{"compound": "dangling orbital on arsenic back-bonded to two Ga atoms close to where Al2O3 meets the As-terminated (001) face of GaAs", "system": "0.7 Å into the GaAs from interface 1, the upper As-terminated (001) face of GaAs against Al2O3", "method": "DFT-HSE06", "remark": "one site in one model; a metastable level; this method failed its lab check on Si and SiC", "+1/0 CTL relative to the GaAs VBM [eV]": 1.06, "0/-1 CTL relative to the GaAs VBM [eV]": 0.67}